tetragonal ordered Sc<sub>2</sub>PSe<sub>0.5</sub>S<sub>0.5</sub> (I-4m2, no. 119) / r2SCAN / width of hyperbolic range: 0.00 eV / mean interband ε2 from 800 to 2500 nm: 7.4
orthorhombic Mg<sub>6</sub>Ir<sub>5</sub>Cu (Cmmm, no. 65) / r2SCAN / mean Bader basin volume (Mg): 4.9 Å³ / mean Bader basin volume (Ir): 26.0 Å³ / mean Bader basin volume (Cu): 17.8 Å³
La3Pd4 (Cmcm) / r2SCAN / electrons per atom (filled shells, La 5d): 2.1 / band centre from the Fermi level (filled shells, La 5d): -2.23 eV / electrons per atom (filled shells, La 4f): 0.2 / band centre from the Fermi level (filled shells, La 4f): -2.37 eV / electrons per atom (filled shells, Pd 4d): 9.2 / band centre from the Fermi level (filled shells, Pd 4d): -3.15 eV
GdAgS2 (P41212) / r2SCAN / formation energy: -1.53 eV/atom